InAlO3 in R32 / DFT (LDA) (remark: doubtful) / hole effective mass (harmonic mean over directions): 1.849 m₀